DFT results

According to PET-OMAD-S (machine-learned potential), a La-for-Sr substitution in SrMgPt2Zn (space group No. 119) (1 in 5) has a substitution energy of -0.72 eV.